Computed values

Formula, Symmetry, Functional, Result
orthorhombic GaCaAs, "Cmcm, No. 63", r2SCAN, interband ε_2 at 3 eV 19; interband ε_2 at 5 eV 10
Zr2RhAs, Amm2, r2SCAN, interband ε_2 at 0.5 eV 64; interband ε_2 at 0.75 eV 40; interband ε_2 at 1 eV 31; interband ε_2 at 1.25 eV 21; interband ε_2 at 1.5 eV 22; interband ε_2 at 2 eV 25
trigonal Al2AuNi3Hf2, "P3m1, No. 156", r2SCAN, interband ε_2 at 3 eV 17; interband ε_2 at 5 eV 10
orthorhombic Ga2Pt5La, "Immm, No. 71", r2SCAN, interband ε_2 at 0.5 eV 50; interband ε_2 at 0.75 eV 31; interband ε_2 at 1 eV 30; interband ε_2 at 1.25 eV 30; interband ε_2 at 1.5 eV 30; interband ε_2 at 2 eV 25
orthorhombic Mo3Sc, "Immm, No. 71", r2SCAN, interband ε_2 at 3 eV 20; interband ε_2 at 5 eV 15
orthorhombic GaAg3Ba, "Fmm2, No. 42", r2SCAN, interband ε_2 at 3 eV 6.6; interband ε_2 at 5 eV 4.4
La3Ru2Cu4, C2/m, r2SCAN, interband ε_2 at 3 eV 15; interband ε_2 at 5 eV 5.6
tetragonal GaPt2CaGe, "P4/nmm, No. 129", r2SCAN, interband ε_2 at 0.5 eV 84; interband ε_2 at 0.75 eV 49; interband ε_2 at 1 eV 33; interband ε_2 at 1.25 eV 22; interband ε_2 at 1.5 eV 18; interband ε_2 at 2 eV 11
orthorhombic PdNbP2, "Pnma, No. 62", r2SCAN, interband ε_2 at 3 eV 16; interband ε_2 at 5 eV 13
orthorhombic Pt5Y3, "Cmcm, No. 63", r2SCAN, interband ε_2 at 3 eV 13; interband ε_2 at 5 eV 7.4
rhombohedral Ni12EuB6, "R-3m, No. 166", r2SCAN, interband ε_2 at 3 eV 9.7; interband ε_2 at 5 eV 7.4
Sr3Ag2Au9, Immm, r2SCAN, interband ε_2 at 3 eV 7.2; interband ε_2 at 5 eV 4.7